Calculations on Sr2Rh4AgSb3 (P-4m2, #115) with r²SCAN yield a 11 component of the elastic stiffness tensor in Voigt notation of 134 GPa, a 12 component of the elastic stiffness tensor in Voigt notation of 71.0 GPa, a 13 component of the elastic stiffness tensor in Voigt notation of 102 GPa, a 33 component of the elastic stiffness tensor in Voigt notation of 141 GPa, a 44 component of the elastic stiffness tensor in Voigt notation of 38.2 GPa and a 66 component of the elastic stiffness tensor in Voigt notation of 24.6 GPa. Calculations on AgGeSiP3 (Cm, #8) with r²SCAN yield a 44 component of the elastic stiffness tensor in Voigt notation of 46.1 GPa, a 55 component of the elastic stiffness tensor in Voigt notation of 50.0 GPa, a 66 component of the elastic stiffness tensor in Voigt notation of 26.8 GPa, a 15 component of the elastic stiffness tensor in Voigt notation of 1.1 GPa, a 25 component of the elastic stiffness tensor in Voigt notation of -10.6 GPa and a 35 component of the elastic stiffness tensor in Voigt notation of 15.0 GPa. With r2SCAN+rVV10, we obtain for Au3Sn2Bi2 (C2/m, #12) a 46 component of the elastic stiffness tensor in Voigt notation of 2.3 GPa. Calculations on CaTeO4 (I41/a) with r²SCAN yield a 11 component of the elastic stiffness tensor in Voigt notation of 164 GPa, a 12 component of the elastic stiffness tensor in Voigt notation of 73.0 GPa, a 13 component of the elastic stiffness tensor in Voigt notation of 45.4 GPa, a 33 component of the elastic stiffness tensor in Voigt notation of 133 GPa, a 44 component of the elastic stiffness tensor in Voigt notation of 33.5 GPa and a 66 component of the elastic stiffness tensor in Voigt notation of 50.7 GPa. Calculations on Fe3Rh5 (Cmmm, #65) with r²SCAN yield a 44 component of the elastic stiffness tensor in Voigt notation of 101 GPa, a 55 component of the elastic stiffness tensor in Voigt notation of 131 GPa and a 66 component of the elastic stiffness tensor in Voigt notation of 137 GPa. With r2SCAN+rVV10, we obtain for GeSbTe3 (P21/m, #11) a 44 component of the elastic stiffness tensor in Voigt notation of 7.7 GPa, a 55 component of the elastic stiffness tensor in Voigt notation of 8.8 GPa, a 66 component of the elastic stiffness tensor in Voigt notation of 13.4 GPa, a 15 component of the elastic stiffness tensor in Voigt notation of -1.6 GPa, a 25 component of the elastic stiffness tensor in Voigt notation of 1.1 GPa and a 35 component of the elastic stiffness tensor in Voigt notation of 0.1 GPa. Calculations on Mg4Rh7As6 (Im-3m, #229) with r²SCAN yield a 11 component of the elastic stiffness tensor in Voigt notation of 245 GPa, a 12 component of the elastic stiffness tensor in Voigt notation of 101 GPa and a 44 component of the elastic stiffness tensor in Voigt notation of 69.1 GPa. Calculations on LaSbAs2 (Cm, #8) with r2SCAN+rVV10 yield a 44 component of the elastic stiffness tensor in Voigt notation of 61.5 GPa, a 55 component of the elastic stiffness tensor in Voigt notation of 27.7 GPa, a 66 component of the elastic stiffness tensor in Voigt notation of 25.2 GPa, a 15 component of the elastic stiffness tensor in Voigt notation of -2.9 GPa, a 25 component of the elastic stiffness tensor in Voigt notation of -6.3 GPa and a 35 component of the elastic stiffness tensor in Voigt notation of -2.1 GPa. With r2SCAN+rVV10, we obtain for Cr2TaTe6 (C2/m) a 11 component of the elastic stiffness tensor in Voigt notation of 34.9 GPa, a 12 component of the elastic stiffness tensor in Voigt notation of 18.7 GPa, a 13 component of the elastic stiffness tensor in Voigt notation of 19.3 GPa, a 22 component of the elastic stiffness tensor in Voigt notation of 77.4 GPa, a 23 component of the elastic stiffness tensor in Voigt notation of 17.4 GPa and a 33 component of the elastic stiffness tensor in Voigt notation of 71.5 GPa. With r2SCAN+rVV10, we obtain for C10H20O2Si (P-1, #2) a 24 component of the elastic stiffness tensor in Voigt notation of 0.2 GPa, a 25 component of the elastic stiffness tensor in Voigt notation of 1.0 GPa, a 26 component of the elastic stiffness tensor in Voigt notation of 0.3 GPa, a 34 component of the elastic stiffness tensor in Voigt notation of 0.8 GPa, a 35 component of the elastic stiffness tensor in Voigt notation of -0.8 GPa and a 36 component of the elastic stiffness tensor in Voigt notation of -1.4 GPa. Calculations on C20H14CdN16S2 (P-1, #2) with r2SCAN+rVV10 yield a 44 component of the elastic stiffness tensor in Voigt notation of 15.3 GPa, a 55 component of the elastic stiffness tensor in Voigt notation of 12.0 GPa, a 66 component of the elastic stiffness tensor in Voigt notation of 10.3 GPa, a 14 component of the elastic stiffness tensor in Voigt notation of 2.8 GPa, a 15 component of the elastic stiffness tensor in Voigt notation of -5.1 GPa and a 16 component of the elastic stiffness tensor in Voigt notation of -2.4 GPa. Calculations on Ti7SiN8 (Fm-3m, #225) with r²SCAN yield a 11 component of the elastic stiffness tensor in Voigt notation of 601 GPa, a 12 component of the elastic stiffness tensor in Voigt notation of 135 GPa and a 44 component of the elastic stiffness tensor in Voigt notation of 147 GPa. With r²SCAN, we obtain for Y3Cu2Sn4 (C2/m, #12) a 11 component of the elastic stiffness tensor in Voigt notation of 106 GPa, a 12 component of the elastic stiffness tensor in Voigt notation of 73.4 GPa, a 13 component of the elastic stiffness tensor in Voigt notation of 36.0 GPa, a 22 component of the elastic stiffness tensor in Voigt notation of 141 GPa, a 23 component of the elastic stiffness tensor in Voigt notation of 39.7 GPa and a 33 component of the elastic stiffness tensor in Voigt notation of 162 GPa. With r2SCAN+rVV10, we obtain for C4H7CdN3O6S (P-1) a 44 component of the elastic stiffness tensor in Voigt notation of 10.5 GPa, a 55 component of the elastic stiffness tensor in Voigt notation of 11.7 GPa, a 66 component of the elastic stiffness tensor in Voigt notation of 16.0 GPa, a 14 component of the elastic stiffness tensor in Voigt notation of -3.5 GPa, a 15 component of the elastic stiffness tensor in Voigt notation of -0.1 GPa and a 16 component of the elastic stiffness tensor in Voigt notation of -3.0 GPa. With r²SCAN, we obtain for ordered Ba0.5Sr1.5Ag (C2/m, #12) a 11 component of the elastic stiffness tensor in Voigt notation of 27.1 GPa, a 12 component of the elastic stiffness tensor in Voigt notation of 12.9 GPa, a 13 component of the elastic stiffness tensor in Voigt notation of 8.7 GPa, a 22 component of the elastic stiffness tensor in Voigt notation of 31.2 GPa, a 23 component of the elastic stiffness tensor in Voigt notation of 13.8 GPa and a 33 component of the elastic stiffness tensor in Voigt notation of 28.4 GPa. With r²SCAN, we obtain for Ca3InO (Pm-3m, #221) a 11 component of the elastic stiffness tensor in Voigt notation of 73.1 GPa, a 12 component of the elastic stiffness tensor in Voigt notation of 44.8 GPa and a 44 component of the elastic stiffness tensor in Voigt notation of 50.4 GPa.